DFT results

Q: What does r2SCAN give for Au at the Cu Σ3 (112)[1-10] symmetric tilt GB (fcc) (solute concentration at the boundary of 1 atom/0.63 nm²) (remark: not checked against measurements)?
A: The free-surface segregation energy from a substitutional site in bulk Cu (negative if bound) (solute left where the cleavage finds it) is -0.54 eV.

Task: estimate the r2SCAN result for Au on Si's site at the perfect 60° dislocation in cubic elemental silicon (Si) [Fd-3m] (Burgers vector 1/2⟨110⟩, line along ⟨110⟩, glide plane (111), core structure: glide set, with a 5/7 ring and its core atoms paired along the line, one defect per 15.4 Å of line) (remark: this method missed its lab check).
Answer: binding energy to the dislocation (positive if they attract, charge +1) 1.78 eV and binding energy to the dislocation (positive if they attract, charge -1) 1.44 eV

Task: estimate the HSE06 on r²SCAN+rVV10 geometries result for AlN (wurtzite), Zn content 16.7% and Si content 16.7% of cation sites ((0001)-oriented film at +3% biaxial strain, single Al<sub>32</sub>Zn<sub>8</sub>Si<sub>8</sub>N<sub>48</sub> special quasirandom structure, lowest unconstrained polarization-switching path found for 48 formula units) (remark: not checked against measurements).
Answer: switching barrier 81.4 meV per formula unit

Q: What does LAK on r²SCAN geometries give for an O atom (bonded to 3 In and 1 Zn; 2.80 Å from the defect) at an O vacancy (charge 0; the missing O was bonded to 2 In and 1 Zn; nearest metals Zn at 1.7 Å, In at 2.1 Å, In at 2.5 Å, Zn at 2.7 Å and In at 3.0 Å) in amorphous oxide of In and Zn in the atomic ratio 5:1 (remark: such values missed their lab check; a learned potential made the glass; it may ionize in a larger cell; the sign means little, as η is near 1)?
A: The quadrupole coupling C_Q of ¹⁷O is -1.70 MHz.

Task: estimate the rev-vdW-DF2 result for the band of the C-C stretch of CH3 bonded to C (mixed with the rock of CH3 bonded to C; symmetric N-C stretch of CH bonded to two C and N; the highest in wavenumber of 3 such; one mode per cell) at the reacting site after the step SiH3(NiPr2) → SiH3* + NiPr2* on clean Mo(110) (cell area 1.1 nm²) (remark: such values missed their lab check in r2SCAN+rVV10; the product may have lower forms).
Answer: harmonic wavenumber 899 cm-1

Q: What does r2SCAN give for interstitial P (P<sub>i</sub>) in orthorhombic nickel monosilicide (NiSi) [Pnma] (preferred site: substitutional P_Si with a Si_Ni antisite and an off-lattice Ni, nearest neighbours of P: 5 Ni, 2 Si)?
A: The vibrational energy ħω of P in the fixed host (lowest of three modes) is 35 meV, the vibrational energy ħω of P in the fixed host (middle of three modes) is 42 meV and the vibrational energy ħω of P in the fixed host (highest of three modes) is 50 meV.

Task: estimate the RPBE on r²SCAN+rVV10 geometries result for one Cs atom on free-standing monolayer 1H-MoTe2 with O in place of one Te of the upper face (remark: not checked against measurements).
Answer: barrier to pass through the sheet from where it lands (from above) 6.88 eV and barrier to pass through the sheet from where it lands (from below) 6.44 eV

Task: estimate the TASK result for interstitial O in the HfO<sub>2</sub>/Si(001) interface region (0.5 Å into the amorphous HfO2 from interface 1, the upper (001) face of Si against HfO2, bonded to 1 Hf + 2 Si at charge 0, bonded to 1 Hf + 1 Si at charge -2) (remark: one site in one model; shallow levels aren't counted; the defect moves or rebonds away from this site).
Answer: stable charge across the gap of Si 0.00 e

Task: estimate the HSE06 ΔSCF on r²SCAN+rVV10 geometries result for a surface Hf atom (bonded to 6 O, and to O of the adsorbate; 2.0 Å below the adsorbate-free surface's top heavy atom) beside reacted COS (turned into CHO2S (with OH from the slab, on Hf)) on surface-hydroxylated m-HfO<sub>2</sub>(-111) (2.3 OH_t and 2.3 OH_br per nm²) (surface coverage 0.76 nm⁻²) (remark: its lab check passed, but had no case like this; its calibration, in a metal, may not carry over; other products may be lower; less sure for a transition metal in a compound).
Answer: core-level Hf 4f7/2 binding energy (from the vacuum level of the adsorbate-free surface, calibrated to one measured line) 21.51 eV

Task: estimate the HSE06 (partly with r²SCAN force constants) + T-matrix and Boltzmann transport result for interstitial F (F<sub>i</sub>) in zincblende aluminium arsenide (charge state -1, free-carrier scattering neglected, defect concentration 1 × 10²⁰ cm⁻³, T = 300 K, RTA) (remark: the same calculation in r2SCAN missed its lab check on dopants that give free carriers; the defect's scattering is probably a little low).
Answer: phonon frequency (below which 50% of the heat is carried) 1.7 THz and phonon mean free path (below which 50% of the heat is carried) 410 nm

Q: What does r2SCAN give for an O atom (bonded to 2 In and 1 Ga; 3.27 Å from the defect) at an O vacancy holding one H (charge +1; as H on metal; the missing O was bonded to 2 In and 2 Ga; nearest metals Ga at 1.8 Å, Ga at 2.1 Å, In at 2.5 Å, In at 2.6 Å and In at 3.6 Å) in amorphous In-Ga-Zn-O (In:Ga:Zn = 3:2:1) (remark: not checked against measurements; a learned potential made the glass; without the cell's charged background, about 0.2 eV higher per unit of positive charge; with the core hole its sign may differ)?
A: The initial-state O 1s binding-energy shift (relative to its element's mean in the defect-free film) is -0.80 eV and the initial-state O 1s binding-energy shift (relative to the same atom without the defect) is 0.12 eV.

Q: What does harmonic transition-state theory on RPBE//rev-vdW-DF2 give for cleavage of Si<sub>3</sub>H<sub>8</sub>* into SiH<sub>3</sub>SiHSiH<sub>3</sub>* + H* on a Mo<sub>3</sub>Si(110) slab terminated by Si and pre-covered by 3.7 PF<sub>3</sub> per nm² (surface cell area 1.35 nm²) (remark: the layer rearranges into a higher form than its reference, and a lower one may exist; the barrier may be too high, as the path starts above the reactants' lowest state; the reactant is unbound in this method, so this means little)?
A: The log10 of the forward rate constant in s⁻¹ (200 °C) is 4.0, the log10 of the forward rate constant in s⁻¹ (300 °C) is 5.6 and the log10 of the forward rate constant in s⁻¹ (400 °C) is 6.8.